First-principles data

V2W (I41/amd) by HSE06 → V/N 13.9 Å³ per atom